Calculated properties

Calculations on AuO (space group C2/m) with r2SCAN with spin–orbit coupling yield a spin splitting ΔE$_{VB}$ of 0.00 meV, a coefficient α of the SOC-induced valence-band spin splitting of 0.00 eV Å, a spin splitting Δ$_{CB}$ of 0.00 meV and a conduction band spin splitting parameter α$_{c}$ of 0.00 eV Å.
Calculations on Ac2MnNpO8 (space group P-1) with r2SCAN shifted to the HSE06 gap yield a refractive index for 589 nm light polarised at an angle of 40° to the a-axis of 2.09, a refractive index for 589 nm light polarised at an angle of 50° to the a-axis of 2.34 and a 589 nm refractive index for polarization 24° off the c-axis of 2.35.
With r2SCAN, we obtain for BaHf$_{2}$CuAs$_{4}$ (space group Cmcm) a ρλ along the worst axis of 63.7 ×10⁻¹⁶ Ω m².
With r2SCAN, we obtain for Pd$_{2}$PtGa (space group Fmmm) a R at λ = 450 nm of 58 %, a R at λ = 550 nm of 62 %, a R at λ = 633 nm of 60 % and a R at λ = 650 nm of 59 %.
With r2SCAN, we obtain for Sc$_{2}$CuAl$_{3}$ (space group P6$_{3}$/mmc) a R at λ = 450 nm of 49 %, a R at λ = 550 nm of 54 %, a R at λ = 633 nm of 56 % and a R at λ = 650 nm of 56 %.
With r2SCAN+rVV10, we obtain for MgSnI$_{4}$ (space group C2/m) an electron effective mass m$_{e}$* along the c direction of 0.28 m0, a m$_{e}$*[010] of 0.35 m0 and an electron effective mass perpendicular to the bc plane of 19 m0.
With r2SCAN, we obtain for Y$_{2}$Pt$_{2}$Cu (space group Immm) a free-carrier plasma frequency of 3.46 eV, a root mean square (RMS) electron velocity on the Fermi surface of 4.53 ×10⁵ m/s, a λ × ρ$_{0}$ of 20.7 ×10⁻¹⁶ Ω m², a lowest plasma frequency ω$_{p}$ of 2.41 eV, a largest intraband plasma frequency of 4.73 eV and a figure of merit ρλ along the optimal transport axis of 12.4 ×10⁻¹⁶ Ω m².
Calculations on Y$_{2}$Fe$_{4}$Co$_{13}$ (space group R3m) with r2SCAN yield a volume of 12.9 A^3/atom.